DFT results

rearranged form of amorphous Ta2O5 with OH, after adsorbing 1.6 HF per nm², reaction HF(g) → HF(surface, split or whole), 1.27 nm² cell by HSE06//r²SCAN+rVV10 (remark: not checked against measurements; one patch of a glass that a learned potential made) → mean reaction energy (from zero up to this coverage) -1.23 eV, mean reaction energy (from 0.8 per nm² up to this coverage) -1.37 eV
GaCl<sub>3</sub> on unpassivated C54-TiSi<sub>2</sub>(001), non-dissociative adsorption, θ = 0.64 nm⁻² by r²SCAN+rVV10 (remark: the thin slab distorts; the surface is metastable, as it has a lower form; at best metastable, as a reacted form is lower in r2SCAN+rVV10) → shortest bond from adsorbate Cl to surface Ti 2.48 Å, shortest bond from adsorbate Ga to surface Si 2.37 Å, largest change in Ga-Cl bond length on adsorption 0.351 Å
Mn substituting for Al at the non-ground-state (metastable) Σ5 (310)[001] symmetric tilt boundary in θ-CuAl<sub>2</sub>, replacing aluminum 1.1 Å from the grain-boundary plane, one solute atom for every 0.91 nm² by r²SCAN (remark: not checked against measurements) → segregation energy from a substitutional site in bulk CuAl2 (negative if bound) -0.30 eV
hydroxylated m-HfO<sub>2</sub>(-111) with terminal and bridging OH coverages of 2.3 and 2.3 nm⁻², C atom (in C4H10O3P; bonded to 2 H and 2 C; one of 2 alike) of reacted BuPO3H2 (split into C4H10O3P (on Hf) and H (on O)), adsorption density 0.76 nm⁻² by PBEsol ΔSCF on r²SCAN+rVV10 geometries (remark: its lab check passed, but had no case like this; other products may be lower) → core-level C 1s binding energy (from the vacuum level of the adsorbate-free surface, calibrated to one measured line) 290.49 eV
F-precovered Mo(321) (10.8 F per nm²) with adsorbed HF, A = 1.11 nm² by RPBE//rev-vdW-DF2 (remark: the same calculation in rev-vdW-DF2 missed its lab check on clean surfaces; it binds differently on the clean surface) → change in adsorption energy from the clean surface (positive if weaker) 0.28 eV
bare TiN(100) surface, reaction MoCl5 → MoCl4* + Cl* at a full inhibitor layer of butanethiol (bound by BuSH → C4H9S* + ½ H2; 5.6 per nm²), supercell area of 1.78 nm² by r²SCAN+rVV10 (remark: other bonds change too; the inhibitors move aside, over an unknown barrier; the reference layer relaxed to a lower form) → Bader charge of the reacting Ti atom at the transition state 1.93 e, Bader charge of the reacting Mo atom at the transition state 1.42 e, Bader charge of the reacting Cl atom at the transition state -0.65 e
gaseous Co(SiH3)(CO), name: carbonyl(silyl)cobalt by ωB97M-V//ωB97X-D3(BJ) (remark: not checked against measurements; spin-contaminated) → vertical ionization energy 8.64 eV, adiabatic ionization energy 7.52 eV, vertical electron affinity 1.02 eV
reduced-density amorphous InGaZnO<sub>4</sub> (ρ = 4.75 g cm⁻³), O atom (bonded to 1 In and 2 Ga; 3.07 Å from the defect) at interstitial H (charge -1; as H on metal; nearest metals Zn at 1.7 Å, In at 2.2 Å, In at 2.2 Å, Ga at 2.9 Å and In at 3.3 Å) by r²SCAN (remark: such values missed their lab check; a learned potential made the glass; usually not the lowest form at this charge; includes a lasting rearrangement of the glass) → quadrupole coupling C_Q of ¹⁷O 6.06 MHz, field-gradient asymmetry η 0.59